Calculated properties

| Crystal | Space group | System | Functional | Np Mössbauer isomer shift with respect to NpAl2 [mm/s] |
|---|---|---|---|---|
| Np2LiRb2S6 | C2/m | recoil-free γ-ray resonance absorption by neptunium-237 | r2SCAN+rVV10 | -13 |
| Tl3NpBr6 | P21/c | 237Np Mössbauer spectrum | r2SCAN | 29 |